Calculated properties

crystal & space group & system & theory & remark & result & experimental value \\
\hline
Na7Ge3Se7 & P-1 & - & r²SCAN+rVV10 & - & V/N 24.8 Å3/atom & - \\
rock-salt MgS & - & - & DFT-r2SCAN & - & calculated direct gap E$_{g}$^dir 4.64 eV & - \\
monoclinic Ni$_{2}$O$_{3}$ & C2/m & temperature: 300 & r²SCAN+U & - & 4-phonon to total scattering rate ratio τ$_{4ph}$⁻¹/τ$_{tot}$⁻¹ for heat-carrying modes (phonon BTE, r2SCAN+U, 300 K) 3.2 %; r2SCAN+U BTE phonon MFP at 50% thermal conductivity accumulation at room temperature 49.7 nm & - \\
orthorhombic Mg$_{3}$Ga$_{2}$Sb$_{2}$TeSe$_{2}$ & Imm2 & - & DFT-HSE06 & - & calculated direct gap E$_{g}$^dir 1.69 eV & - \\
monoclinic TiNb$_{2}$(101) slab & P2$_{1}$/m & - & r²SCAN+rVV10 & - & work function 4.05 eV & - \\
trigonal Li$_{2}$Ca$_{5}$Si$_{4}$S$_{8}$ & P-3m1 & - & r²SCAN+rVV10 & - & V/N 21.3 Å3/atom & - \\
orthorhombic LiSc$_{2}$O$_{3}$ & Cmmm & - & r²SCAN with the coupling to phonons & - & r2SCAN electronic specific heat coefficient γ, including any spin-orbit correction 4.52 mJ/(mol K²) & - \\
orthorhombic CsSe$_{3}$ & Pbca & - & a learned potential, on a structure that the potential relaxed and DFT didn't & - & volume after relaxation with a machine-learning interatomic potential instead of DFT 36.46 Å3/atom; formation energy from a machine-learning potential on its own relaxed structure without DFT relaxation -0.600 eV per atom; MLP-predicted formation energy with respect to competing phases for a structure relaxed by the MLP only, without DFT 47 meV atom⁻¹ & - \\
monoclinic K$_{6}$NaGeVO$_{8}$ & P2$_{1}$ & - & DFT-HSE06 & - & calculated direct gap E$_{g}$^dir 4.63 eV; calculated density 2.68 g cm⁻³; formation energy with respect to competing phases 31 meV atom⁻¹ & - \\
tetragonal Nb$_{4}$SiSb$_{2}$ & I4/mcm & - & DFT-r2SCAN & - & net magnetic moment μ 0.00 μ_B/atom & - \\
CsBaBi & P4/nmm & - & DFT-r2SCAN & - & shear modulus 5 GPa; tensile modulus 13 GPa & - \\
monoclinic NaTaWSi$_{4}$O$_{14}$ & Pc & - & DFT-r2SCAN & - & E$_{form}$ -2.83 eV per atom & - \\
trigonal LaCeCuO$_{4}$ & P3m1 & - & r²SCAN+U & - & calculated direct gap E$_{g}$^dir 1.65 eV; calculated energy gap including spin-orbit interaction 1.49 eV & - \\
rhombohedral ScHfC$_{2}$ & R-3m & - & isotropic Eliashberg theory in r²SCAN & - & r2SCAN-based critical temperature within the isotropic Migdal–Eliashberg formalism 0.8 K & - \\
ScTiO3 & Cc & (11-1) surface & DFT-r2SCAN & - & surface formation energy 1.26 J m-2 & - \\
trigonal Li$_{3}$Pd$_{2}$Tl$_{4}$(01-12) slab & P-3m1 & - & DFT-r2SCAN & - & work function 3.62 eV & - \\
Y4In3SnN4 & P4/nmm & - & DFT-r2SCAN & - & E$_{form}$ -1.23 eV per atom & - \\
monoclinic NaGdTiMoO$_{6}$ & P2$_{1}$ & - & r²SCAN+U & - & K$_{0}$ 174 GPa & - \\
hexagonal Sc$_{2}$Nb$_{2}$InC$_{3}$(0001) slab & P6$_{3}$/mmc & - & DFT-PBEsol & - & surface formation energy 1.33 J m-2 & - \\
tetragonal Sr$_{3}$Ca$_{2}$ZrIr & P4/nmm & wavelength: 633, thickness: 10 & r²SCAN, from the optical spectrum & - & plasma frequency of the Drude term 1.92 eV & - \\
tetragonal Mn$_{2}$FeO$_{3}$ & I-4m2 & - & r²SCAN+U & - & net magnetic moment μ 0.00 μ_B/atom & - \\
trigonal RbK4Ba & P-3m1 & - & DFT-r2SCAN & - & V/N 77.5 Å3/atom & - \\
Al2(CN2)3 & R-3c & - & DFT-r2SCAN & - & E$_{form}$ -0.53 eV per atom & - \\
K4In3GaP4 & Pm & - & DFT-r2SCAN & - & E$_{form}$ -0.52 eV per atom & - \\
stannite Cu$_{2}$ZnSnSe$_{4}$ & - & - & DFT-HSE06 & - & net magnetic moment μ 0.00 μ_B/atom & - \\
Mg7Si2B10 & P-6m2 & - & DFT-r2SCAN & - & calculated density 2.60 g cm⁻³; formation energy with respect to competing phases 77 meV atom⁻¹; E$_{coh}$ 4.49 eV per atom; N(E$_{F}$) 0.20 per eV per atom & - \\
orthorhombic Gd$_{2}$CuTiO$_{6}$ & Pmc2$_{1}$ & - & r²SCAN+U & the magnetic order is undecided & net magnetic moment μ 0.03 μ_B/atom & - \\
orthorhombic Cs$_{4}$GaAlBi$_{4}$ & Pnma & - & DFT-r2SCAN & - & calculated VBM–CBM gap 0.99 eV & - \\
orthorhombic La$_{2}$O$_{2}$(O$_{2}$) & Immm & - & r²SCAN, of the electrons alone, at long wavelengths & - & optical refractive index 1.944; linear birefringence 0.097 & - \\
coesite (SiO$_{2}$) & - & (001) surface plane & DFT-r2SCAN & may be polar & surface formation energy 2.22 J m-2 & SiO2 (phase not stated): mean surface energy 0.287 J/m² \\
rhombohedral Mg$_{8}$Ti$_{2}$CO$_{9}$ & R-3m & - & DFT-r2SCAN & - & calculated density 3.92 g cm⁻³; formation energy with respect to competing phases 2 meV atom⁻¹; E$_{coh}$ 5.58 eV per atom; N(E$_{F}$) 0.10 per eV per atom & - \\
YMoN3 & C2/c & - & Boltzmann equation in r²SCAN & - & proportion of κ$_{L}$ due to wave-like phonon tunnelling at room temperature (Boltzmann equation, r2SCAN) 6.28 %; r2SCAN Boltzmann-transport lattice thermal conductivity anisotropy (highest/lowest direction) at room temperature 2.04; r2SCAN BTE phonon thermal conductivity κ$_{ph}$ in the direction of poorest heat conduction at room temperature 4.22 W/mK; average frequency-normalised phonon broadening at room temperature at the r2SCAN level 1.8 %; average lattice thermal conductivity at room temperature (r2SCAN) 6.02 W/mK & - \\